DFT results

transition-state theory on RPBE//r2SCAN+rVV10 predicts that the etch step (*O)2SiF2 + ClF3(g) → (*O)SiF3 + *OClF2 (ClF3 breaking the Si-O back bond) on non-crystalline SiO2 bearing 4.1 fluorine atoms per nm² (1.45 nm² slab cell, reaction at the Si with starting bonds of 1.56 and 1.58 Å to F and 1.60 and 1.61 Å to O, of which the 1.61 Å one is cleaved) (remark: r2SCAN+rVV10 missed its lab check on barriers; a lower path may exist; one patch of a glass that a learned potential made; one site of one small amorphous model; the surface is metastable, as it has a lower form) has a log base 10 of the number of barrier crossings per second per open site from the gas at 25 °C and 1 Torr of -19.3, a log base 10 of the number of barrier crossings per second per open site from the gas at 250 °C and 1 Torr of -10.8 and a log base 10 of the number of barrier crossings per second per open site from the gas at 600 °C and 1 Torr of -6.0. transition-state theory on HSE06-D3(BJ)//r2SCAN+rVV10 gives the etch step (*Ge)2(*GeH)Ge(SH) + H2O(g) → (*Ge)(*GeH)Ge(OH)(SH) + *GeH (H2O breaking the Ge-Ge back bond) on Ge(100)-(2×1), with one SH and one H on each dimer, and every SH on the same side of the row (at a site where one Ge atom starts bonded to S at 2.26, Ge at 2.45, Ge at 2.46, Ge at 2.50 Å, 1.28 nm² cell) (remark: r2SCAN+rVV10 missed its lab check on barriers) a log10 of the rate in s⁻¹ at which a free site reacts over the barrier with the gas at 1 Torr, 25 °C of -21.9, a log10 of the rate in s⁻¹ at which a free site reacts over the barrier with the gas at 1 Torr, 250 °C of -11.7, a log10 of the rate in s⁻¹ at which a free site reacts over the barrier with the gas at 1 Torr, 600 °C of -6.2, a log10(k/s⁻¹) from the adsorbed state at 25 °C of -17.8, a log10(k/s⁻¹) from the adsorbed state at 250 °C of -5.0 and a log10(k/s⁻¹) from the adsorbed state at 600 °C of 1.7.